Simulation summary

r2SCAN meta-GGA run on BiHo3Na4O8 (R-3m) finished: 5d-projected electron count per Ho site in the occupied bands = 1.3, DOS-weighted average of E − E_VBM over occupied Ho 5d states = -3.14 eV, 6s-projected electron count per Bi site in the occupied bands = 1.7, DOS-weighted average of E − E_VBM over occupied Bi 6s states = -8.17 eV, 6p-projected electron count per Bi site in the occupied bands = 1.4, DOS-weighted average of E − E_VBM over occupied Bi 6p states = -4.13 eV